DFT results

O11 Ti4 Y2 (space group C2/c), at a temperature of 300 K by r2SCAN meta-GGA → cubic anharmonicity of the forces at classical thermal amplitudes as a percentage of the harmonic term 14, percentage contribution of four-phonon processes to the scattering of heat-carrying phonons 14, percentage contribution of tunneling to thermal conductivity 31
ordered Mg0.5Hg0.5O (space group R-3m), at a temperature of 300 K by r2SCAN meta-GGA → cubic anharmonicity of the forces at classical thermal amplitudes as a percentage of the harmonic term 17, percentage contribution of four-phonon processes to the scattering of heat-carrying phonons 8, percentage contribution of tunneling to thermal conductivity 1
ordered FeTe0.25Se0.75 (space group Amm2), at a temperature of 300 K by r2SCAN+rVV10 → cubic anharmonicity of the forces at classical thermal amplitudes as a percentage of the harmonic term 22, percentage contribution of four-phonon processes to the scattering of heat-carrying phonons 23, percentage contribution of tunneling to thermal conductivity 2
Cu1 O3 Ta1 (space group C2/m), at a temperature of 600 K by r2SCAN meta-GGA → cubic anharmonicity of the forces at classical thermal amplitudes as a percentage of the harmonic term 23, percentage contribution of four-phonon processes to the scattering of heat-carrying phonons 29, percentage contribution of tunneling to thermal conductivity 31
V6C5 (space group P3112), at 300 K by r2SCAN meta-GGA → cubic anharmonicity of the forces at classical thermal amplitudes as a percentage of the harmonic term 11, percentage contribution of four-phonon processes to the scattering of heat-carrying phonons 2, percentage contribution of tunneling to thermal conductivity 2
Nb2FePtSn2 (space group I-42d), at 600 K by r2SCAN meta-GGA → cubic anharmonicity of the forces at classical thermal amplitudes as a percentage of the harmonic term 17, percentage contribution of four-phonon processes to the scattering of heat-carrying phonons 5, percentage contribution of tunneling to thermal conductivity 6
Cl6 K1 Mg1 Ti1 (space group C2/c), at a temperature of 300 K by r2SCAN+U+rVV10 → cubic anharmonicity of the forces at classical thermal amplitudes as a percentage of the harmonic term 23, percentage contribution of four-phonon processes to the scattering of heat-carrying phonons 17, percentage contribution of tunneling to thermal conductivity 33
Mn2PS6 (space group P-31m), at 600 K by r2SCAN+rVV10 → cubic anharmonicity of the forces at classical thermal amplitudes as a percentage of the harmonic term 21, percentage contribution of four-phonon processes to the scattering of heat-carrying phonons 10, percentage contribution of tunneling to thermal conductivity 2
Cu2 Se3 Si1 (space group Cc), at a temperature of 300 K by r2SCAN meta-GGA → cubic anharmonicity of the forces at classical thermal amplitudes as a percentage of the harmonic term 22, percentage contribution of four-phonon processes to the scattering of heat-carrying phonons 13
Ac2 O5 Pt1 Ra1 (space group P4/mbm), at a temperature of 300 K by r2SCAN meta-GGA → cubic anharmonicity of the forces at classical thermal amplitudes as a percentage of the harmonic term 15, percentage contribution of four-phonon processes to the scattering of heat-carrying phonons 11, percentage contribution of tunneling to thermal conductivity 13
Li5 N4 Re1 (space group Pmmn), at a temperature of 600 K by r2SCAN meta-GGA → cubic anharmonicity of the forces at classical thermal amplitudes as a percentage of the harmonic term 24, percentage contribution of four-phonon processes to the scattering of heat-carrying phonons 8, percentage contribution of tunneling to thermal conductivity 16
Be1 Cu2 Si1 Te4 (space group I-42m), at a temperature of 300 K by r2SCAN+rVV10 → cubic anharmonicity of the forces at classical thermal amplitudes as a percentage of the harmonic term 19, percentage contribution of four-phonon processes to the scattering of heat-carrying phonons 14, percentage contribution of tunneling to thermal conductivity 1
Co1 F6 Ge1 (space group R-3), at a temperature of 300 K by r2SCAN+U → cubic anharmonicity of the forces at classical thermal amplitudes as a percentage of the harmonic term 17, percentage contribution of four-phonon processes to the scattering of heat-carrying phonons 13, percentage contribution of tunneling to thermal conductivity 5
In1 S6 Sc3 (space group R3), at a temperature of 600 K by r2SCAN meta-GGA → cubic anharmonicity of the forces at classical thermal amplitudes as a percentage of the harmonic term 27, percentage contribution of four-phonon processes to the scattering of heat-carrying phonons 12, percentage contribution of tunneling to thermal conductivity 27
Sr3Ni2O6 (space group R-3c), at 600 K by r2SCAN+U → cubic anharmonicity of the forces at classical thermal amplitudes as a percentage of the harmonic term 21, percentage contribution of four-phonon processes to the scattering of heat-carrying phonons 9, percentage contribution of tunneling to thermal conductivity 20
Ba2 F1 H1 I2 (space group P-4m2), at a temperature of 300 K by r2SCAN+rVV10 → cubic anharmonicity of the forces at classical thermal amplitudes as a percentage of the harmonic term 20, percentage contribution of four-phonon processes to the scattering of heat-carrying phonons 19, percentage contribution of tunneling to thermal conductivity 4
SrTeS3 (space group Pna21), at 300 K by r2SCAN+rVV10 → cubic anharmonicity of the forces at classical thermal amplitudes as a percentage of the harmonic term 20, percentage contribution of four-phonon processes to the scattering of heat-carrying phonons 21, percentage contribution of tunneling to thermal conductivity 35
As3 Cs1 O8 (space group C2/c), at a temperature of 300 K by r2SCAN meta-GGA → cubic anharmonicity of the forces at classical thermal amplitudes as a percentage of the harmonic term 13, percentage contribution of four-phonon processes to the scattering of heat-carrying phonons 14, percentage contribution of tunneling to thermal conductivity 11
Cu2CdSiSe3S (space group Cm), at 300 K by r2SCAN meta-GGA → cubic anharmonicity of the forces at classical thermal amplitudes as a percentage of the harmonic term 21, percentage contribution of four-phonon processes to the scattering of heat-carrying phonons 15, percentage contribution of tunneling to thermal conductivity 3
Ca3Ga2P4 (space group Pnnm), at 300 K by r2SCAN meta-GGA → cubic anharmonicity of the forces at classical thermal amplitudes as a percentage of the harmonic term 19, percentage contribution of four-phonon processes to the scattering of heat-carrying phonons 9, percentage contribution of tunneling to thermal conductivity 6
Ba1 Cu1 Er1 Se3 (space group Cmcm), at a temperature of 600 K by r2SCAN+rVV10 → cubic anharmonicity of the forces at classical thermal amplitudes as a percentage of the harmonic term 28, percentage contribution of four-phonon processes to the scattering of heat-carrying phonons 16, percentage contribution of tunneling to thermal conductivity 13
monoclinic bismuth manganite (space group C2/c), at a temperature of 300 K by r2SCAN+U → cubic anharmonicity of the forces at classical thermal amplitudes as a percentage of the harmonic term 16, percentage contribution of four-phonon processes to the scattering of heat-carrying phonons 15, percentage contribution of tunneling to thermal conductivity 22
Ca1 O6 Pt1 Te1 (space group P312), at a temperature of 600 K by r2SCAN meta-GGA → cubic anharmonicity of the forces at classical thermal amplitudes as a percentage of the harmonic term 18, percentage contribution of four-phonon processes to the scattering of heat-carrying phonons 8, percentage contribution of tunneling to thermal conductivity 4
La1 Ni1 O4 Sr1 (space group Cmcm), at a temperature of 300 K by r2SCAN+U → cubic anharmonicity of the forces at classical thermal amplitudes as a percentage of the harmonic term 16, percentage contribution of four-phonon processes to the scattering of heat-carrying phonons 11, percentage contribution of tunneling to thermal conductivity 15
Ba1 C4 Mg3 O12 (space group R32), at a temperature of 300 K by r2SCAN meta-GGA → cubic anharmonicity of the forces at classical thermal amplitudes as a percentage of the harmonic term 13, percentage contribution of four-phonon processes to the scattering of heat-carrying phonons 27, percentage contribution of tunneling to thermal conductivity 20
α-Mg2V2O7 (space group P21/c), at 600 K by r2SCAN meta-GGA → cubic anharmonicity of the forces at classical thermal amplitudes as a percentage of the harmonic term 21, percentage contribution of four-phonon processes to the scattering of heat-carrying phonons 8, percentage contribution of tunneling to thermal conductivity 24
Ga1 K2 Na1 P2 (space group Ibam), at a temperature of 300 K by r2SCAN+rVV10 → cubic anharmonicity of the forces at classical thermal amplitudes as a percentage of the harmonic term 24, percentage contribution of four-phonon processes to the scattering of heat-carrying phonons 9, percentage contribution of tunneling to thermal conductivity 6
Cr1 Ni1 S4 Ti1 (space group Imma), at a temperature of 600 K by r2SCAN meta-GGA → cubic anharmonicity of the forces at classical thermal amplitudes as a percentage of the harmonic term 27, percentage contribution of four-phonon processes to the scattering of heat-carrying phonons 15, percentage contribution of tunneling to thermal conductivity 11
Ba1 Ga2 O3 S1 (space group Imm2), at a temperature of 300 K by r2SCAN meta-GGA → cubic anharmonicity of the forces at classical thermal amplitudes as a percentage of the harmonic term 18, percentage contribution of four-phonon processes to the scattering of heat-carrying phonons 18, percentage contribution of tunneling to thermal conductivity 20
Cu2 Se3 Si1 Te1 Zn1 (space group Cm), at a temperature of 600 K by r2SCAN meta-GGA → cubic anharmonicity of the forces at classical thermal amplitudes as a percentage of the harmonic term 30, percentage contribution of four-phonon processes to the scattering of heat-carrying phonons 21, percentage contribution of tunneling to thermal conductivity 7
Ca1 Mn1 Se2 (space group R-3m), at a temperature of 300 K by r2SCAN meta-GGA → cubic anharmonicity of the forces at classical thermal amplitudes as a percentage of the harmonic term 21, percentage contribution of four-phonon processes to the scattering of heat-carrying phonons 23, percentage contribution of tunneling to thermal conductivity 8
manganese carbodiimide (space group R-3m), at a temperature of 300 K by r2SCAN meta-GGA → cubic anharmonicity of the forces at classical thermal amplitudes as a percentage of the harmonic term 16, percentage contribution of four-phonon processes to the scattering of heat-carrying phonons 21, percentage contribution of tunneling to thermal conductivity 4